Calculations on Mo3N2 (P63/mcm) with DFT (r2SCAN) yield a net spin moment of 0.0 μB/atom.
With r²SCAN+rVV10, we obtain for Al₁₆Sb₁₉ (R3, no. 146) an E_f of -0.2 eV atom⁻¹.
With hybrid DFT (HSE06), we obtain for Ti₂V₂O₉ (C2/m, no. 12) a calculated minimum direct band gap of 3.52 eV.
Calculations on BaAlAsO (Cmcm, no. 63) (elements: metals) with DFT (r2SCAN) yield a formation energy of the most stable exchange antisite pair of 3.45 eV.
With DFT (r2SCAN), we obtain for Ti₃C₂As (P3̄m1, no. 164) an E_f of -1.0 eV atom⁻¹.
With DFT (r2SCAN), we obtain for Zn₂H₂O (I4̄m2, no. 119) a D_calc of 4.38 g/cc, a decomposition energy ΔEd (compound minus competing phases) of 102 meV atom⁻¹ and an atomisation energy per atom of 2.64 eV atom⁻¹.
Calculations on a (101̄2)-oriented MgHf₂N₃ surface (P3̄m1, no. 164) with DFT (r2SCAN) yield a work function of 2.1 eV.
Calculations on LiScZr₂N₄ (R3̄m, no. 166) with DFT (r2SCAN) yield an E_f of -1.8 eV atom⁻¹.